At the r²SCAN level, K3MoO4(OH) (Cc) shows an EST(h⁺) of 1.05 eV and a position of the hole polaron level relative to the valence band edge of 2.22 eV. At the r2SCAN+rVV10 level, Ca2MgAs2 (Cmc21) shows a formation energy of -1.3 eV/atom.